DFT results

the dissociative attachment process e + WH2F → F + WH2⁻ in the gas phase was studied in ωB97M-V//ωB97X-D3(BJ) (remark: not checked against measurements), where its reaction threshold energy from thermochemistry at 0 K equals 5.13 eV.
the gas-phase dissociative ionization e⁻ + BMe2(OH) → BMe(OH)⁺ + CH3 + 2 e⁻ was studied in PBE0-D3(BJ)//ωB97X-D3(BJ) (remark: not checked against measurements), where its reaction threshold energy from thermochemistry at 0 K equals 10.54 eV.
Within r²SCAN + T-matrix and Boltzmann transport, the point defect H_i in cubic carbon (C) [Fd-3m, cubic] (neutral charge state, 1 unpaired electron, defect concentration 1 × 10²⁰ cm⁻³) (remark: this method missed its lab check; leaves out scattering by the defect's spin or reorientation) is found to have an average inverse relaxation time for phonon-defect scattering at 4 THz (force-constant change ΔK only) of 0.060 ns⁻¹, an average inverse relaxation time for phonon-defect scattering at 6 THz (force-constant change ΔK only) of 0.33 ns⁻¹, an average inverse relaxation time for phonon-defect scattering at 8 THz (force-constant change ΔK only) of 1.2 ns⁻¹, an average inverse relaxation time for phonon-defect scattering at 12 THz (force-constant change ΔK only) of 9.9 ns⁻¹, an average inverse relaxation time for phonon-defect scattering at 16 THz (force-constant change ΔK only) of 71 ns⁻¹ and an average inverse relaxation time for phonon-defect scattering at 24 THz (force-constant change ΔK only) of 52 ns⁻¹.
Within r²SCAN+rVV10//rev-vdW-DF2, the reaction Mo(CH2CHCH2)Cp(CO)2* → Mo(cyclo[CCHCHCHCH])(CH2CHCH2)(CO)2* + H* on Mo(110) precovered with 1.1 (Cp) per nm² (slab cell with a surface area of 1.75 nm²) (remark: the same calculation in rev-vdW-DF2 missed its lab check on clean surfaces' barriers; it may split as it lands) is found to have an activation energy from the adsorbed reactant of 0.96 eV.
the formation of CoH(CH2CHCH2)(SiHCl2)(CO)2 from Co(CH2CHCH2)(CO)2 and SiH2Cl2 by gas-phase oxidative addition was studied in ωB97X-D3(BJ) (remark: a species has a lower, rearranged form; the bond is only partly broken in the product), where its q_Hirshfeld(Co) in the product equals -0.05 e.
A Zn atom (bonded to 4 O at 1.91 to 2.03 Å) in amorphous oxide with a metal composition of In:Ga:Zn = 1:1:4 (quenched sample no. 3, free of defects) was studied in r2SCAN meta-GGA (remark: such values missed their lab check; a learned potential made the glass), where its zinc-67 quadrupolar coupling C_Q equals -21.2 MHz and its quadrupolar asymmetry equals 0.79.
Within r²SCAN ΔSCF on r²SCAN+rVV10 geometries, an F atom (bonded to W; accepting an H bond from O; one of 5 alike) of intact adsorbed WF6 on hydroxylated α-Al2O3(0001) surface with 15.3 bridging OH groups per nm² (areal coverage of 0.73 per square nanometer) (remark: not checked against measurements; a bond of the surface opens) is found to have a F 1s initial-state shift vs. W-bound F in WF6(g) of -2.97 eV.
orthorhombic LuNiAl2 [Cmcm, orthorhombic] (DFT-r2SCAN optimised structure, a_0 < c_0 < b_0) was studied in DFT (PBEsol), where its G/A (ballistic) across (111) equals 0.511 ×10¹⁵ S/m².